Formula	Space group	System	Functional	Remark	Net magnetic moment [μB per atom]
Na2LiMoF6	No. 225	-	AM05	-	0.3
copper metasilicate	No. 51	-	rVV10	not the ground state	0.2
RbCeS2	No. 166	under uniaxial strain of +2.4% in the [1-100] direction	HSE06	-	0.2
FePt2Ni	No. 12	-	HISS	doubtful: it relaxed to a cell whose proportions differ from the given one's by over 8%	1.4
NaCrTiS4	No. 8	at 5 GPa	PBEsol	-	0.4
vanadium dioxide	No. 186	-	PBEsol	-	0.3
CoNiAgCu	No. 25	-	PBEsol+SOC	-	0.5
chromium aluminum carbide	No. 12	-	HSE06	-	1.4